First-principles data

3R-niobium(IV) sulfide, sheared by +2.25% between the [11-20] and [1-100] axes by HSE06+D3(BJ) -> lowest ω_opt(Γ) (< 0 if imaginary) 236.4 cm⁻¹
O6 Sn1 Sr2 Zr1 (space group C2/m) by MACE-MPA-0 (machine-learned potential) -> lowest ω_opt(Γ) (< 0 if imaginary) 74.76 cm⁻¹
β-WB (space group Cmcm), +2.4% uniaxial strain along [010], other dimensions held by PBEsol -> lowest ω_opt(Γ) (< 0 if imaginary) 139.5 cm⁻¹
Pd2Si (space group R-3m) by PBEsol -> lowest ω_opt(Γ) (< 0 if imaginary) 119.0 cm⁻¹, 300 K lattice-scattering resistivity in the basal plane 6.399 micro-ohm cm, phonon contribution to the c-axis resistivity at room temperature 8.157 micro-ohm cm, λ 0.202, electronic MFP λ_e (T = 300 K) 19.22 nm [experiment: Pd2Si (Fe2P type, P-62m): resistivity = 13.7 μΩ cm (single crystal, along c, 298 K); Pd2Si (P-62m): resistivity = 18.91 μΩ cm (single crystal, in the basal plane, 293 K)]
Ti1 V1 W1 (space group P4/nmm) by PBEsol -> lowest ω_opt(Γ) (< 0 if imaginary) 53.54 cm⁻¹, 300 K lattice-scattering resistivity in the basal plane 35.35 micro-ohm cm, phonon contribution to the c-axis resistivity at room temperature 80.55 micro-ohm cm, λ 1.267, electronic MFP λ_e (T = 300 K) 1.712 nm
CdRh2Al (space group Fm-3m), on the lattice of CdRh2In by PET-OMAD-S (machine-learned potential) -> lowest ω_opt(Γ) (< 0 if imaginary) 138.4 cm⁻¹
Cs1 Li1 Mg1 S2 (space group C2/m) by PBEsol -> lowest ω_opt(Γ) (< 0 if imaginary) 43.50 cm⁻¹
Ag1 Na1 Se4 Y2 (space group P2/m), -3% strain along the [010] axis, no transverse cell relaxation by r²SCAN -> lowest ω_opt(Γ) (< 0 if imaginary) 20.67 cm⁻¹
CoNiCd2 (space group P4/mmm) by r²SCAN -> lowest ω_opt(Γ) (< 0 if imaginary) 61.81 cm⁻¹
ordered Si0.5Ge0.5 (space group P63mc), (10-10) biaxial strain, ε = +1% by GFN1-xTB (tight binding) -> lowest ω_opt(Γ) (< 0 if imaginary) 53.84 cm⁻¹
Br3 H2 I1 Sc2 (space group P3m1) by PET-MAD-S 1.6+D3(BJ) (machine-learned potential) -> lowest ω_opt(Γ) (< 0 if imaginary) 21.90 cm⁻¹
Cs1 Cu1 Na2 O2 (space group I4/mmm) by AM05 -> lowest ω_opt(Γ) (< 0 if imaginary) 42.08 cm⁻¹